First-principles data

## wolfram in Pm-3n, A15 structure, in tension along [110], other stresses relaxed
DFT-r2SCAN results
remark: past the first instability in r2SCAN
volume change at 17.5% tensile strain: 6.4 %
volume change at 20% tensile strain: 7.0 %
volume change at 22.5% tensile strain: 7.6 %
volume change at 25% tensile strain: 8.1 %

## monoclinic diarsenic triselenide, substitutional tungsten on the arsenic site, on the 4e site with 3 Se neighbours at a mean 2.43 Å
DD-RSH-CAM results
remark: a lower state may be missing
ZPL position for electron capture by a center of charge +1: 1.29 eV
Franck–Condon shift for electron capture at charge +1: 0.77 eV
classical nonradiative multiphonon (NMP) barrier for electron capture in charge state +1: 0.09 eV
peak emission energy E_em for electron capture at charge +1 (if radiative): 0.53 eV

## amorphous mixed oxide of indium, gallium and zinc in the atomic proportions 3:1:2, In atom (with a share of the trapped electrons; neighbours O at 2.13, 2.17, 2.23 and 2.39 Å; nearest metal Zn at 3.05 Å; 1.87 Å from the defect) at an O vacancy (charge 0; the missing O was bonded to 3 In; nearest metals In at 1.9 Å, In at 1.9 Å, In at 2.3 Å, Zn at 3.5 Å and Zn at 3.5 Å)
DFT-r2SCAN results
remark: not checked against measurements; a learned potential made the glass; with the core hole its sign may differ
initial-state chemical shift of the In 1s binding energy from its mean in the defect-free film: 0.54 eV
initial-state In 1s core-level shift (CLS) from the same atom's binding energy in the pristine structure: 0.40 eV

## adsorbate-free Cu(110) surface, ordered monolayer of the thiol C8H18S (R-SH → RS* + ½ H2, R = octyl), 5.58 molecules per nm², 1 per cell
rev-vdW-DF2 results
remark: this kind of calculation missed its lab check; without the metal adatoms that real thiolates bind; such tilts were far too large
tilt angle of the tails relative to the surface normal: 23 deg

## interstitial H near the interface of HfO2 on GaN(0001), 1.0 Å into the amorphous HfO2 from interface 1, the Ga face, (0001), of GaN against HfO2, bonded to 1 O at charge +1, bonded to 2 Hf at charge -1
TASK results
remark: one site in one model; not converged with the cell's size; the same calculation in HSE06 missed its lab check
E(+1/-1) − E_V, with E_V of GaN: 2.22 eV

## α-quartz GeO2 in P3121, P on Ge's site, charge +1, C2 symmetry, local vibrational mode: the 4th highest of 9, mostly of atoms other than the defect's P
DFT-r2SCAN results
remark: its lab check passed, but had no case like this
ω_harm: 1047 1/cm

## amorphous mixed oxide of indium, gallium and zinc in the atomic proportions 1:2:1, 36 Ga atoms, defect-free, quenched sample 8
HSE06 on r2SCAN geometries results
remark: such values missed their lab check; a learned potential made the glass
mean absolute C_Q(⁷¹Ga) (all sites): 14.9 MHz
average absolute ⁷¹Ga NQCC (C_Q) across the 18 sites bonded to 4 O atoms: 15.1 MHz
average absolute ⁷¹Ga NQCC (C_Q) across the 16 sites bonded to 5 O atoms: 14.5 MHz

## bare La2O3(0001) in its hexagonal polymorph, ordered monolayer of the alcohol C10H5F17O (R-OH → RO* + H*, R = 1H,1H,2H,2H-perfluorodecyl, H* on a surface anion), 2.99 molecules per nm², 2 per cell
r2SCAN+rVV10 on rev-vdW-DF2 geometries results
remark: this kind of calculation missed its lab check; such changes were mostly too negative; includes a rearrangement of the surface
work function shift relative to the uncoated surface, from the vacuum potential step in the absence of band bending: -0.40 eV

## short-circuited Ru/wz-AlN/Ru heterostructure with all layers (0001)-oriented, 16 cation planes thick, hcp Ru strained to fit the film, abrupt single-domain model
r2SCAN+rVV10 results
remark: not checked against measurements
minimum principal strain of the electrode matched to the film (tensile positive): -0.5 %
max. principal electrode strain for lattice matching to the film (tensile > 0): -0.5 %

## rock salt-type AlN:Be,Ge (25% Be, 25% Ge, relative to all cations), stress-free, one quasi-random Al24Be12Ge12N48 cell
r2SCAN+rVV10 results
ECN(N): 4.9
d_mean(N), bond length: 1.944 Å

## the gas-phase protolysis RhF6 + HCl → RhClF5 + HF
PBE0-D3(BJ)//ωB97X-D3(BJ) results
remark: the same calculation in ωB97M-V missed its lab check on transition metals' reaction enthalpies
298 K reaction enthalpy: -38.7 kJ/mol

## reaction AlH2(EtCp)* → AlH2* + (EtCp)* on Al-terminated NiAl(100)
harmonic transition-state theory on RPBE//rev-vdW-DF2 results
remark: the barrier may be far too high, as the top wasn't joined to the reactant; no saddle, as the path falls straight to the products
log10(k_rev/s⁻¹) at 300 °C, per site at unit coverages: 2.9
log₁₀ of the surface reaction probability per collision from the gas phase at 300 °C: 0.0

## HfO2/SiO2 doped with La on (001)-oriented Si, O vacancy with added F (charge +1; at the SiO2/HfO2 interface nearest the channel's upper face; nearest its centre are F at 0.0 Å, Si at 1.7 Å and O at 2.5 Å) in a stack
PBEsol on HSE06 geometries results
remark: atoms' shifts narrowly missed their lab check; one small model of the interface
defect-induced Si 2p BE shift in the initial-state approximation (one atom, 1.7 Å from the defect center): 1.16 eV
change in O 1s binding energy on introducing the defect (initial-state model, single atom, lower in value of 2 kinds of site 2.5 Å from the defect centre): 0.59 eV
change in O 1s binding energy on introducing the defect (initial-state model, single atom, higher in value of 2 kinds of site 2.5 Å from the defect centre): 0.72 eV
defect-induced O 1s BE shift in the initial-state approximation (one atom, 2.7 Å from the defect center): 0.50 eV
defect-induced La 3d core-level binding energy shift (initial-state approximation, mean of 2 atoms at 2.7 Å from the defect centre): 0.47 eV
defect-induced O 1s BE shift in the initial-state approximation (one atom, 2.8 Å from the defect center): 0.25 eV

## α-cristobalite SiO2(101) with 4.9 single silanols per nm², reaction O-Zr(MeCp)2(OMe)* + H2O → O-Zr(MeCp)2(OH)* + MeOH (co-reactant's ligand exchange; following O-H* + Zr(MeCp)2Me(OMe) → O-Zr(MeCp)2(OMe)* + CH4; the grafted Zr is bonded to one O of the surface), 1.63 nm² cell
transition-state theory on HSE06-D3(BJ)//r2SCAN+rVV10 results
remark: r2SCAN+rVV10 missed its lab check on barriers; a higher saddle may lie on the way
base-10 logarithm of the forward reaction rate constant (s⁻¹) from the adsorbed complex at 300 °C: 5.1
base-10 logarithm of the forward reaction rate constant (s⁻¹) from the adsorbed complex at 400 °C: 6.1

## interstitial H near the interface of SiO2 on relaxed Si0.5Ge0.5(001), 8.6 Å into the Si0.5Ge0.5 from interface 1, bonded to 2 Si at charge +1, bonded to 1 Si at charge -1, Fermi level at the VBM of Si0.5Ge0.5, against H2 molecules
DFT-r2SCAN results
remark: one site in one model; not checked against measurements
defect formation energy in charge state +1: 1.26 eV
defect formation energy in charge state 0: 1.65 eV
defect formation energy in charge state -1: 1.62 eV

## amorphous mixed oxide of indium, gallium and zinc in the atomic proportions 5:1:3, O atom (bonded to 2 In and 2 Zn; 3.28 Å from the defect) at an O vacancy (charge +2; the missing O was bonded to 2 In and 1 Ga; nearest metals In at 1.4 Å, In at 2.5 Å, Zn at 2.9 Å, Ga at 3.0 Å and Zn at 3.3 Å)
HSE06 on r2SCAN geometries results
remark: such values missed their lab check; a learned potential made the glass; includes a lasting rearrangement of the glass
¹⁷O C_Q: -2.42 MHz

## reaction NiCp(NO)* → Ni(cyclo[CCHCHCHCH])(NO)* + H* on Si-terminated NiSi2(111) precovered with 15.6 Si per nm², 1.15 nm² cell
harmonic transition-state theory on RPBE//rev-vdW-DF2 results
remark: the surface itself rearranges; may be too fast, as any rise to the separated fragments isn't counted
log10 of the rate constant of the forward reaction in s⁻¹ at 200 °C: -8.1
log10 of the rate constant of the forward reaction in s⁻¹ at 300 °C: -4.5
log10 of the rate constant of the forward reaction in s⁻¹ at 400 °C: -1.9
log₁₀ of the surface reaction probability per collision from the gas phase at 300 °C: -21.5

## β-Ga2O3 in C2/m, Li on Ga's site next to N on O's site, charge +2, at a 3-fold site of O and a 4-fold site of Ga, C1 symmetry, atom: the defect's Li, with 4 O, 1 N and 1 Ga as neighbours
DFT-r2SCAN results
highest single-atom vibrational wavenumber with all other atoms frozen: 659 1/cm
middle principal Einstein frequency of the atom with the rest of the lattice held fixed: 553 1/cm
ν̃_E (softest axis, all other atoms fixed): 283 1/cm

## Ru(cymene)(chd) adsorbed on Ru(0001) precovered with 5.0 O per nm², 1.59 nm² cell, chd: 1,3-cyclohexadiene, cymene: p-cymene
rev-vdW-DF2 results
Bader net charge Q_ads: 0.28 e
ΔWF on adsorption: -1.23 eV
largest harmonic frequency of the adsorbed species: 3111 1/cm

## bare Ta(110) slab, Xe atom (no bond to the surface) of reacted XeF2 (split into Xe (with no bond to the surface) and 2 × F (on Ta)), coverage 0.81 per nm²
PBEsol ΔSCF on r2SCAN+rVV10 geometries results
remark: its lab check passed, but had no case like this; other products may be lower
binding energy of the Xe 3d5/2 photoemission line (zero at the Fermi level, calibrated using one measured line): 670.26 eV

## polar Pca2₁ ZrO2 with cation-site fractions of 3.12% Mg and 3.12% W, stress-free, one quasi-random Zr30MgWO64 cell, uniform polarization reversal with the polar and spacer layers swapping roles
DFT-PBEsol results
remark: not checked against measurements; another path to the same state is lower
transition-state energy for polarization switching, relative to the initial polar state: 85.8 meV per formula unit

## C on Si's site near the interface of pseudomorphic Si0.75Ge0.25 on Si(001), 2.0 Å into the Si from interface 1, at a site bonded to 4 Si
DFT-HSE06 results
remark: one site in one model; shallow levels aren't counted
lowest-energy charge state over the entire Si0.75Ge0.25 bandgap: 0.00 e

## titanium aluminum nitride Ti2AlN in P63/mmc, interstitial fluorine, most stable site, F next to 3 Al and 2 Ti, F taken from F2 gas
r2SCAN+rVV10 on rescaled r2SCAN geometries results
remark: not checked against measurements
solution energy E_sol excluding zero-point energy: -2.77 eV
heat of solution with the ZPE correction calculated in r2SCAN: -2.75 eV

## Ag at the coincidence interface of Cu(111) with Ti-terminated TiN(111), most stable interstitial site that displaces no host atom, one solute atom per 0.66 nm², matched at 4:3 surface cells, rotated by 30°, TiN strained by -2.4% and -2.4%
DFT-r2SCAN results
remark: not checked against measurements; an idealized interface, with no sites tried inside the TiN
segregation energy ΔE_seg from a bulk Cu substitutional site (negative if bound): 1.35 eV